First-principles data

isotropic Eliashberg theory in PBEsol gives CaLaHg$_{4}$ in P6/mmm a superconducting T$_{c}$ within the isotropic approximation to Eliashberg theory of 0.7 K.
isotropic Eliashberg theory in PBEsol gives Ti$_{2}$MoHg in Fm$\bar{3}$m a superconducting T$_{c}$ within the isotropic approximation to Eliashberg theory of 0.1 K.
isotropic Eliashberg theory in PBEsol gives Sc$_{3}$GaO in Pm$\bar{3}$m a superconducting T$_{c}$ within the isotropic approximation to Eliashberg theory of 0.0 K.
isotropic Eliashberg theory in PBEsol predicts that Nb$_{2}$Be in I4/mcm has a superconducting T$_{c}$ within the isotropic approximation to Eliashberg theory of 2.9 K.